{"formula": "orthorhombic GeAsSe", "sg": "Pnna, #52", "case": "(001) face", "xc": "HSE06, as a correction to r²SCAN+rVV10", "ionization energy (HSE06) [eV]": 5.89, "E_vac − EC (HSE06) [eV]": 3.91}
{"formula": "K8Sr8PbSn7HBr2Cl36F", "sg": "P1", "xc": "r2SCAN meta-GGA", "K0 [GPa]": 23}